DFT results

- rhombohedral NiTaSi (R-3m, rhombohedral), (10-11) surface plane, 9.9 Å thick film: PBEsol surface formation energy 2.44 J/m²
- monoclinic SnPb4S3Se2 (Cm, monoclinic), (010) surface plane, 8.4 Å thick film: r2SCAN surface formation energy 0.23 J/m²
- monoclinic Hg2CdTe3 (Cc, monoclinic), (010) surface plane, 20.7 Å thick film: r2SCAN+D3(BJ)-ATM+SOC (remark: doubtful: it includes the strain energy of another functional's geometry) surface formation energy 0.30 J/m²
- elpasolite NiNaRb2F6, (110) surface plane, 11.8 Å thick film: SevenNet-l3i5 (machine-learned potential) surface formation energy 0.36 J/m²
- Ni3Cu7 (C2/m), (010) surface, 3.5 Å film: r2SCAN+rVV10 (remark: doubtful: it includes the strain energy of another functional's geometry) surface formation energy 2.29 J/m²
- tetragonal Cr4V5 (I4/mmm, tetragonal), (100) surface plane, 8.7 Å thick film: LDA (remark: doubtful: it includes the strain energy of another functional's geometry) surface formation energy 4.07 J/m²
- monoclinic CdCu2SiS3Se (Cm, monoclinic), (010) surface plane, 11.6 Å thick film: HISS (remark: doubtful: it includes the strain energy of another functional's geometry) surface formation energy 0.56 J/m²
- trigonal ordered W0.5Mo0.5AlN2 (P3m1, trigonal), (11-20) surface plane, 4.5 Å thick film: r2SCAN surface formation energy 1.80 J/m²
- monoclinic Cu2PdPt8 (C2/m, monoclinic), (100) surface plane, 13.4 Å thick film: EAM (force field) surface formation energy 2.38 J/m²
- monoclinic Ag5Pt2 (C2/m, monoclinic), (001) surface plane, 12.4 Å thick film: vdW-DF2 (remark: doubtful: it includes the strain energy of another functional's geometry) surface formation energy 0.66 J/m²
- hexagonal Ni2Fe (P-62m, hexagonal), (10-10) surface plane, 17.6 Å thick film: HSE06 (remark: doubtful: it includes the strain energy of another functional's geometry) surface formation energy 2.01 J/m²
- monoclinic ordered Mg0.4Zn0.6S0.8Se0.2 (Cm, monoclinic), (010) surface plane, 5.9 Å thick film: HISS+SOC (remark: doubtful: it includes the strain energy of another functional's geometry) surface formation energy 0.58 J/m²